bixbyite scandium oxide, V<sub>Sc</sub> defect, at (0, 0, 0), Wyckoff 8a by DFT-HSE06 (remark: further charges may be stable) -> ε(3+/2+) − E<sub>v</sub> 0.21 eV, E<sub>c</sub> − ε(3+/2+) 5.50 eV, ε(2+/+) − E<sub>v</sub> 0.75 eV, E<sub>c</sub> − ε(2+/+) 4.96 eV, ε(+/0) − E<sub>v</sub> 1.33 eV, E<sub>c</sub> − ε(+/0) 4.39 eV
alpha-alumina [R-3c], (C<sub>Al</sub> + O<sub>i</sub>) complex by DFT-r2SCAN (remark: some electrons of C_Al–O_i(-5) may be the host's own; C_Al–O_i(-5) may not be converged; C_Al–O_i(-7) is lower with its parts further apart; the host may rearrange around C_Al–O_i(-7); some electrons of C_Al–O_i(-7) may be the host's own; C_Al–O_i(-7) may not be converged) -> ε(5-/7-) − E<sub>v</sub> 6.82 eV
IrSbAs [P2<sub>1</sub>/c], V<sub>Ir</sub> defect by r²SCAN with HSE06 band edges (remark: further charges may be stable) -> ε(0/-) − E<sub>v</sub> 0.61 eV, E<sub>c</sub> − ε(0/-) 0.66 eV, ε(-/2-) − E<sub>v</sub> 0.97 eV, E<sub>c</sub> − ε(-/2-) 0.31 eV
Al2SbAs [P-4m2], Si on Al's site by DFT-HSE06 -> ε(+/0) − E<sub>v</sub> 1.36 eV, E<sub>c</sub> − ε(+/0) 0.02 eV
CaAl2Si2-type BaCd<sub>2</sub>As<sub>2</sub>, O<sub>As</sub> defect by r²SCAN+rVV10 with HSE06 band edges (remark: further charges may be stable) -> ε(+/-) − E<sub>v</sub> 0.53 eV, E<sub>c</sub> − ε(+/-) 0.45 eV
CdZnSi2P4 [I-4], In on Cd's site by DD-RSH-CAM -> ε(+/0) − E<sub>v</sub> 2.14 eV, E<sub>c</sub> − ε(+/0) 0.04 eV
LaBi3Se6 [P21/m], Bi vacancy, site 2e at 0.34 0.25 0.44 by r²SCAN+rVV10 with HSE06 band edges (remark: further charges may be stable) -> ε(3+/+) − E<sub>v</sub> 0.06 eV, E<sub>c</sub> − ε(3+/+) 1.51 eV, ε(+/3-) − E<sub>v</sub> 0.46 eV, E<sub>c</sub> − ε(+/3-) 1.11 eV
CsCuS<sub>4</sub> [P2<sub>1</sub>2<sub>1</sub>2<sub>1</sub>], Cl<sub>S</sub> defect, at (0.18, 0.9, 0.1), Wyckoff 4a by DFT-HSE06 -> ε(+/0) − E<sub>v</sub> 0.56 eV, E<sub>c</sub> − ε(+/0) 2.29 eV, ε(0/-) − E<sub>v</sub> 1.34 eV, E<sub>c</sub> − ε(0/-) 1.51 eV
CuInSiS4 [I-4], Sn on In's site by DFT-HSE06 -> ε(+/0) − E<sub>v</sub> 1.69 eV, E<sub>c</sub> − ε(+/0) 1.03 eV, ε(0/-) − E<sub>v</sub> 1.88 eV, E<sub>c</sub> − ε(0/-) 0.83 eV
c-silicon, (Au<sub>Si</sub> + Mn<sub>i</sub>) complex by DFT-HSE06 (remark: Au_Si–Mn_i(+2) may not be converged; at or just beyond a band edge in HSE06) -> ε(2+/+) − E<sub>v</sub> -0.07 eV, E<sub>c</sub> − ε(2+/+) 1.21 eV
YAgTe<sub>2</sub> [P-42<sub>1</sub>m], Sb<sub>Te</sub> defect by r²SCAN+rVV10 with HSE06 band edges -> ε(0/-) − E<sub>v</sub> 0.02 eV, E<sub>c</sub> − ε(0/-) 1.43 eV
Ag<sub>2</sub>SnSe<sub>2</sub>S [Cmc2<sub>1</sub>], V<sub>Sn</sub> defect by DFT-HSE06 -> ε(2+/+) − E<sub>v</sub> 0.15 eV, E<sub>c</sub> − ε(2+/+) 0.67 eV, ε(+/0) − E<sub>v</sub> 0.18 eV, E<sub>c</sub> − ε(+/0) 0.63 eV, ε(0/-) − E<sub>v</sub> 0.38 eV, E<sub>c</sub> − ε(0/-) 0.44 eV
Zn<sub>4</sub>P<sub>6</sub>ON<sub>12</sub> [I-43m], V<sub>O</sub> defect by DFT-HSE06 (remark: further charges may be stable) -> ε(2+/0) − E<sub>v</sub> 1.81 eV, E<sub>c</sub> − ε(2+/0) 2.83 eV
Rb2GeS3 [C2/m], S on Ge's site by DFT-HSE06 -> ε(2+/+) − E<sub>v</sub> 0.31 eV, E<sub>c</sub> − ε(2+/+) 3.08 eV, ε(+/0) − E<sub>v</sub> 0.48 eV, E<sub>c</sub> − ε(+/0) 2.91 eV, ε(0/-) − E<sub>v</sub> 2.43 eV, E<sub>c</sub> − ε(0/-) 0.96 eV
Mg<sub>2</sub>Cd<sub>3</sub>Se<sub>5</sub> [I-4m2], Co<sub>Mg</sub> defect by r²SCAN+rVV10 with HSE06 band edges -> ε(+/0) − E<sub>v</sub> 0.14 eV, E<sub>c</sub> − ε(+/0) 2.12 eV
Hg2As3Br [C2/c], Br vacancy by r²SCAN+rVV10 with HSE06 band edges -> ε(+/0) − E<sub>v</sub> 1.45 eV, E<sub>c</sub> − ε(+/0) 0.01 eV